First-principles data

compound  space group  system  method  remark  result
α-cristobalite SiO2(101) at a hydroxyl coverage of 4.9 nm⁻² (one OH per silanol Si)  -  reaction O-H* + SiMe(OMe)3 + H2O → O-SiMe(OMe)2* + MeOH + H2O (first ligand exchange), 1.63 nm² cell  HSE06-D3(BJ)//r2SCAN+rVV10 with a CCSD(T) cluster correction  not checked against measurements  E_ads of both molecules co-adsorbed before reaction, negative when bound -1.82 eV; overall reaction energy ΔE (isolated reactants → isolated products) -0.65 eV; energy of reaction with all products still adsorbed, relative to the isolated reactants -1.77 eV; desorption energy of both products into the gas phase 1.13 eV
atomic F adsorbed on Hf/N-terminated HfN(100)  -  -  rev-vdW-DF2  -  ΔE_ZPE,ads 0.05 eV; net atoms-in-molecules (AIM) charge of the adsorbate -0.74 e; work function change upon adsorption at one adsorbate per 1.03 nm² 0.43 eV; highest harmonic vibrational frequency of the adsorbate 518 cm-1
adsorbate-free Ag (111) facet  -  surface Ag atom (bonded to 9 Ag, and to Cl and Mo of the adsorbate; level with the adsorbate-free surface's top heavy atom) beside the adsorbed product of the step MoCl5 → MoCl4* + Cl*, coverage 0.87 per nm²  r2SCAN ΔSCF on r2SCAN+rVV10 geometries  its lab check passed, but had no case like this; may be in another magnetic state; the product may have lower forms  Ag 3d5/2 CLS in the initial-state approximation, relative to the substrate peak -0.23 eV
β-Ga2O3  C2/m  Ge on Ga's site next to Mg on Ga's site, charge +1, spin 1/2, on the Ga site with 4 O at a mean 1.84 Å and the Ga site with 6 O at a mean 2.00 Å, about C1 symmetry, nucleus: Ga with 4 O at 1.82 to 1.91 Å, 3.25 Å from the atom with the most spin  DD-PBE0 on HSE06 geometries  -  net spin within the atom's Voronoi cell -0.004 electrons
CCHCH2O* dissociation to CH2CHC* + O* at the (111) surface of platinum  -  -  harmonic transition-state theory on RPBE//rev-vdW-DF2  -  lg(k_fwd/s⁻¹) at 200 °C 1.2; lg(k_fwd/s⁻¹) at 300 °C 3.3; lg(k_fwd/s⁻¹) at 400 °C 4.8; base-10 logarithm of the per-site reverse rate constant in s⁻¹ at 300 °C and unit coverages 3.8
MgO  Fm-3m  Au on Mg's site, charge 0, spin 1/2, about D4h symmetry, nucleus: O with 5 Mg at 1.93 to 2.10 Å and 1 Au at 2.36 Å, 2.36 Å from the atom with the most spin, mean of 2 alike  HSE06 hybrid DFT  -  principal component of A(¹⁷O) with the smallest absolute value 9.25 MHz; ¹⁷O A-tensor eigenvalue of intermediate magnitude 9.25 MHz; ¹⁷O HFC principal value Aii (greatest in magnitude) 12.9 MHz; core-polarisation term of the isotropic ¹⁷O HFCC -1.55 MHz
monoclinic HfO2  -  O-site Br (Br_O), charge -1, on the O site with 3 Hf at 2.04 to 2.14 Å  r2SCAN meta-GGA  such values missed their lab check, which had only other elements; the frozen core may make Hf's shifts 10 to 20% too large  initial-state Hf 4f ΔBE referenced to the defect-free host (1 atom, distance to defect center 2.5 Å, algebraic minimum over 2 nonequivalent sites at that distance) -1.09 eV; initial-state Hf 4f core-level binding energy shift relative to the pristine crystal for an atom 2.5 Å from the defect center (higher value of 2 inequivalent site types at that distance) 0.03 eV; initial-state Hf 4f BE shift vs. pristine bulk (one atom, 2.7 Å from defect center) 0.17 eV; initial-state Hf 4f BE shift vs. pristine bulk (one atom, 3.1 Å from defect center) -0.05 eV; initial-state Hf 4f BE shift vs. pristine bulk (one atom, 3.3 Å from defect center) 0.00 eV; initial-state Hf 4f BE shift vs. pristine bulk (one atom, 4.5 Å from defect center) -0.32 eV
Si(OSiH3)F2-OSiH3 + H2O (aq), TS3 of Si-O cleavage, SiO2 cluster model  -  2 further explicit waters, in pure water, associative path; at this point: H transfer  B3LYP-D4/C-PCM  -  Si–O distance to the leaving group 1.815 Å; magnitude of the imaginary vibrational frequency 511 cm-1
ZnInGaO4  R3m  B on Zn's site, ordered model, charge +1, no free-carrier scattering, 1e20 defects/cm³, averaged over directions  r2SCAN + T-matrix and Boltzmann transport  this method missed its lab check on dopants that give free carriers; the defect's scattering is probably a little low; the real, disordered material conducts heat much less well; probably a little high, from the phonon mesh  defect contribution to the thermal resistivity at 300 K 11 m K/kW
dissociation of adsorbed HI into H and I on the mixed Co/Si-terminated (100) surface of CoSi at a precoverage of 6.0 I per nm²  -  1.17 nm² cell  rev-vdW-DF2  this method missed its lab check on clean surfaces' barriers; it binds differently on the clean surface; the clean surface's value is doubtful  transition-state destabilisation relative to the clean surface, both energies referenced to the gas (positive = less stable) 1.04 eV
cubic O3Y2  -  Al-N pair (Al_Y–N_O), charge 0, spin 1/2, on the Y site with 6 O at a mean 2.28 Å, about C1 symmetry  PBEsol on HSE06 geometries  -  combined contribution of all aluminum atoms to the net spin magnetisation -0.01 electrons; combined contribution of all nitrogen atoms to the net spin magnetisation 0.80 electrons; combined contribution of all oxygen atoms to the net spin magnetisation 0.18 electrons; combined contribution of all yttrium atoms to the net spin magnetisation 0.02 electrons
wurtzite AlN  -  Hf-Zn pair (Hf_Al–Zn_Al), charge -1, spin 1/2, about Cs symmetry, nucleus: Al with 4 N at 1.89 to 1.93 Å, 2.99 Å from the atom with the most spin, mean of 2 alike  DD-PBE0 on HSE06 geometries  the isotropic part lacks core polarization  ²⁷Al isotropic hyperfine coupling constant 11.1 MHz; ²⁷Al anisotropic hyperfine constant b (A∥ = a + 2b) 7.83 MHz
amorphous ternary oxide containing indium and zinc in a mole ratio of 1 to 1  -  Zn atom (bonded to 4 O; 3.75 Å from the defect) at an O vacancy holding one H (charge -1; as H on metal; the missing O was bonded to 1 In and 2 Zn; nearest metals Zn at 1.8 Å, In at 2.4 Å, Zn at 2.4 Å, In at 3.4 Å and Zn at 3.7 Å)  r2SCAN meta-GGA  not checked against measurements; a learned potential made the glass; it may ionize in a larger cell; metals trap two of the electrons, and in HSE06 such forms are almost never as stable as charge +1; without the cell's charged background, about 0.2 eV higher per unit of positive charge; with the core hole its sign may differ  initial-state chemical shift of the Zn 1s binding energy from its mean in the defect-free film -0.25 eV; initial-state Zn 1s core-level binding energy shift relative to the same atom in the defect-free structure -0.02 eV
wurtzite GaN  P63mc, #186  Li-Si pair (Li_Ga–Si_Ga), charge +1, spin 1, about C1 symmetry, nucleus: Ga with 4 N at 1.92 to 1.98 Å, 1.94 Å from the atom with the most spin  HSE06 hybrid DFT  -  ⁶⁹Ga quadrupolar coupling constant CQ -14.9 MHz; ηQ 0.62; net spin within the atom's Voronoi cell -0.006 electrons; spin-up minus spin-down s occupation in the atom's PAW sphere -0.006 electrons; spin-up minus spin-down p occupation in the atom's PAW sphere -0.010 electrons; atomic d spin population ρd (PAW sphere) 0.009 electrons
ordered PbZr0.5Ti0.5O3  R3m, #160  Zr-site Pt (Pt_Zr)  r2SCAN meta-GGA  the spin is unsure  no. of unpaired electrons for defect charge +3 3; no. of unpaired electrons for defect charge +2 2; no. of unpaired electrons for defect charge +1 1; no. of unpaired electrons for defect charge 0 0.0; no. of unpaired electrons for defect charge -4 0.0; on-site magnetic moment of Pt in the +3 charge state, integrated over the PAW sphere 0.64 Bohr magnetons
Co(CH2CHCH2)(CO)3(ads) → Co(CH2CHCH2)(CO)2(ads) + CO(ads) on CoSi2(111) (Si termination, Co precoverage 6.1 nm⁻²)  -  1.49 nm² cell  optB88-vdW//rev-vdW-DF2  the same calculation in rev-vdW-DF2 missed its lab check on clean surfaces' barriers; a bond is so stretched that an adsorbate may be little more than its pieces; the barrier may be far too high, as the path may not begin at the reactant's lowest pose  energy barrier for the surface reaction from the adsorbed initial state 0.58 eV
an O vacancy with added NH near the interface of amorphous HfO2 on amorphous In2O3  -  0.0 Å into the amorphous HfO2 from interface 1  r2SCAN meta-GGA  one site in one model; the glass itself may hold the carrier; the passivant doesn't stay bonded at the defect; the defect moves or rebonds away from this site; includes a wider rearrangement of the stack; its depth differs with its charge; the same calculation in HSE06 missed its lab check  (+5/+3) charge transition level above the VBM of amorphous In2O3 0.84 eV
the reaction Ir(CH2CHCH2)(CO)3* → Ir(CH2CHCH)(CO)3* + H* on Ir(211) precovered with 7.7 O per nm²  -  1.82 nm² cell  optB88-vdW//rev-vdW-DF2  the same calculation in rev-vdW-DF2 missed its lab check on clean surfaces' barriers; an adsorbed state may be short-lived; it may split as it lands; a lower path, on which other bonds change too, may exist; the path may rise further; only an estimate, as no saddle converged  energy barrier for the surface reaction from the adsorbed initial state 0.96 eV
CHC adlayer on the Al-terminated Ni2Al3(10-11) surface  -  1.21 nm² cell  rev-vdW-DF2  not checked against measurements  average formation energy per adsorbate at a coverage of 0.8 nm⁻², relative to gas-phase CH4 and H2 2.69 eV; average formation energy per adsorbate at a coverage of 1.7 nm⁻², relative to gas-phase CH4 and H2 2.71 eV; average formation energy per adsorbate at a coverage of 3.3 nm⁻², relative to gas-phase CH4 and H2 2.87 eV; average formation energy per adsorbate at a coverage of 4.1 nm⁻², relative to gas-phase CH4 and H2 2.91 eV; average formation energy per adsorbate at a coverage of 5.8 nm⁻², relative to gas-phase CH4 and H2 3.20 eV; average formation energy per adsorbate at a coverage of 6.6 nm⁻², relative to gas-phase CH4 and H2 3.29 eV
inverse spinel O4SnZn2  P4122, #91  Sn-site Y (Y_Sn)  HSE06 hybrid DFT  the host's gap may be too narrow; not checked against measurements  trap level Et − Ev (+/-) 0.80 eV; trap depth Ec − Et (+/-) 2.51 eV
an extra Pd atom in amorphous Si3N4  -  charge 0, mean over cells  r2SCAN meta-GGA  a learned potential made the glass; the guest binds to a flaw of the glass in some cells  Q_Bader(Pd) at the initial minimum of the migration path -0.15 e; initial-state total magnetic moment for migration 0.0 Bohr magnetons; shortest interatomic distance to Pd in the initial state of migration 2.12 Å; E_strain(IS) of the amorphous host, migration 1.87 eV
reactant complex of the gas-phase protolysis ScCp3 + N2H4 → Sc(NH2NH)Cp2 + CpH  -  singlet  PW6B95-D3(BJ)//ωB97X-D3(BJ)  not checked against measurements  enthalpy relative to the separated reactants at 298 K -60.0 kJ mol⁻¹
reaction Al(iPr-amd)I* → AlI* + iPr-amd* on Al-terminated NiAl(100)  -  iPr-amd: N,N'-diisopropylacetamidinate  rev-vdW-DF2  DFT didn't follow the whole path  dTS(Al-N), breaking bond 3.06 Å; TS imaginary mode frequency with a frozen slab (absolute value) 66 cm-1; q_Bader(ads) at the TS -2.69 e; ZPE correction to the forward barrier -0.03 eV
4H-CSi  P63mc, #186  Be-Sc pair (Be_Si–Sc_Si), in its lowest form at each charge  HSE06 hybrid DFT  not checked against measurements  charge-state -2 relaxation volume, Fermi level pinned to the valence band edge 7.8 Å³; V_rel (q = -2, EF = CBM) 7.1 Å³; formation energy shift per percent of tensile biaxial (001) strain, q = -2, at EF = EV -239 meV/%; minimum ∂E_form/∂ε over orientations, uniaxial tension along [100] with lateral relaxation, charge state -2, Fermi level at Ev -95 meV/%; upper limit over orientations of the formation energy vs. tensile strain slope, uniaxial stress along [100], charge -2, Fermi energy at the valence band edge -93 meV/%